Simulation summary

DFT-PBE gives a neutral Al vacancy (site 1 of 2) in GaAl3N4 (space group P-42m) (under -3% of biaxial strain in the (001) plane, 32-atom cell) a total spin magnetic moment of the cell of 3 μ_B and a largest single-site spin moment (m_max) of 0.701 μ_B. DFT-PBEsol predicts that a neutral H vacancy in AlSnN2H (space group P-6m2, hexagonal) (supercell size: 30 atoms) (remark: doubtful: the moment doesn't fit the electron count, so bands are partly filled on this k-mesh) has a total spin magnetic moment of the cell of 0.614 μ_B and a largest single-site spin moment (m_max) of 0.019 μ_B. DFT-r2SCAN predicts that a neutral Zr vacancy in HfZr2TiO8 (space group I-42m, tetragonal) (supercell size: 24 atoms) has a total spin magnetic moment of the cell of 3.999 μ_B and a largest single-site spin moment (m_max) of 0.652 μ_B. DFT-PBE predicts that a Pb substitutional on Al (next to 3 As and 1 P) in GaAl2P2As (space group P3m1, trigonal) (sublattice concentration 1/8) (remark: doubtful) has a total spin magnetic moment of the cell of 0.000 μ_B and a largest single-site spin moment (m_max) of 0.000 μ_B. DFT-PBE predicts that a Ga substitutional on Si in willemite-II Si3N4 (space group I-43d, cubic) (doped with 8.33% gallium) (remark: doubtful) has a total spin magnetic moment of the cell of 1 μ_B. vdW-DF-C09 predicts that a neutral Sn vacancy (6-fold site) in spinel Sn3N4 (space group Fd-3m, cubic) (supercell size: 28 atoms) has a total spin magnetic moment of the cell of 4 μ_B and a largest single-site spin moment (m_max) of 0.531 μ_B. PBEsol+U gives a neutral W-on-Zn antisite in ZnWO4 (space group P2/c) (24-atom cell) (remark: doubtful: the moment doesn't fit the electron count, so bands are partly filled on this k-mesh) a total spin magnetic moment of the cell of 1.637 μ_B and a largest single-site spin moment (m_max) of 0.802 μ_B. DFT (LDA) gives a Ga substitutional on Ge in Ge2SiN4 (space group I-42d, tetragonal) (sublattice concentration 1/8) a total spin magnetic moment of the cell of 1 μ_B and a largest single-site spin moment (m_max) of 0.047 μ_B.